Calculated properties

| Crystal | Symmetry | System | Method | Remark | Theoretical band gap [eV] | measured |
|---|---|---|---|---|---|---|
| magnesium tin oxide (MgSn5O6) | P4mm, No. 99 | - | LDA | - | 0.47 | - |
| Cs2GeCl3Br | I4mm, No. 107 | in the Cs2SnCl3Br lattice | DD-PBE0 | doubtful: differences from other cells or methods may come from unequal k-meshes, smearings or other settings | 3.60 | - |
| scandium bismuth sulfide (ScBiS3) | R3c, No. 161 | -1% equibiaxial strain in (0001) | r2SCAN | - | 1.85 | - |
| Pd-Cu-In compound Pd4CuIn | F-43m, No. 216 | - | HSE06 | - | 0.00 | - |
| Ga3PAs2 | I-4m2, No. 119 | - | LDA | - | 0.83 | - |
| ZrNbMo2Si2 | Pmn21 | - | r2SCAN | - | 0.00 | - |
| Ca3Al3Si2TaO14 | P321, No. 150 | - | HSE06 | - | 6.41 | - |
| C7H3F2N | P21/m | at 2 GPa | GW (G0W0 from PBE) | - | 5.49 | - |
| niobium cobalt gallium arsenide (Nb2Co2GaAs) | I-42d, No. 122 | - | HSE06 | - | 1.13 | - |
| Ga2Al2NAs3 | P-4m2 | - | HSE06 | - | 1.17 | - |
| GeTiO3 | Pm-3m, No. 221 | - | HSE06 | - | 3.17 | - |
| L10 AuCu | - | +1.6% axial strain in the [110] direction | HSE06 | - | 0.00 | - |
| magnesium sulfide (MgS) | P6_3mc, No. 186 | initial structure: P63mc | DD-r²SCANH | - | 5.71 | - |
| In2AlPAs2 | P3m1 | at 1.5 GPa | HSE06 | - | 1.33 | - |
| C2F3N | P2_1/c, No. 14 | P = 1.5 GPa | HSE06+D3(BJ) | - | 8.61 | - |
| beta-BaCu2S2 | - | +1.8% shear, axes [001] and [100] | PBE0 | - | 1.54 | unstrained BaCu2S2 (α, Pnma): band gap = 2.3 eV |